Ru substituting for Al in Pt3Al (I4/mcm) (1 in 8) was studied in r2SCAN meta-GGA, where its substitution energy equals 3.68 eV.

Within MACE-MPA-0 (machine-learned potential), the point defect Ca_Sn in SnS₂ (I4₁/amd, No. 141) (substituted fraction x = 1/8) is found to have a substitution energy of -1.46 eV.

Within SG4, YZrAs (P4/nmm) is found to have a density of electronic states g(E) within roughly 0.4 eV on either side of the Fermi level of 0.798 states/eV per atom.

The (010) facet of Sc₆SiSe₅ (C2/m, No. 12) (5.7 Å thick film) was studied in HSE06 hybrid DFT, where its work function equals 2.88 eV.

Within rev-vdW-DF2, the point defect Ta_Ti in Ti₂NbMn₃ (P4/mmm, No. 123) (substituted fraction x = 1/8) (remark: doubtful: it includes the strain energy of another functional's geometry) is found to have a substitution energy of -0.17 eV.

The (001) facet of Y₂ZrSb₃ (I4/mmm, No. 139) (9.0 Å thick film) was studied in HSE06 hybrid DFT, where its theoretical VBM–CBM gap equals 0.00 eV.

Within r2SCAN meta-GGA, the (112̄0) facet of Co₂AuCu₃Sn₆ (P312, No. 149) (10.6 Å thick film) is found to have a mean nearest-neighbour (NN) spacing of 2.549 Å, a distance between the top and bottom atomic planes of the slab of 9.182 Å and a minimum nearest-neighbour distance of 2.497 Å.

Sr₂AlBiO₆ (I4/m, No. 87) was studied in r2SCAN meta-GGA, where its lattice parameter a equals 5.570 Å and its unit-cell parameter c equals 8.068 Å.